{"formula": "clean (100)-oriented TiN surface", "case": "surface Ti atom (bonded to 5 N, and to I of the adsorbate; level with the adsorbate-free surface's top heavy atom) beside reacted HI (split into I (on Ti) and H (on Ti)), coverage = 0.86/nm2", "xc": "r2SCAN+rVV10", "remark": "other products may be lower", "shortest Ti–N bond length [angstrom]": 2.12, "max. Ti-N bond distance [angstrom]": 2.14, "distance from surface Ti to the bonded I atom of the adsorbate [angstrom]": 2.77}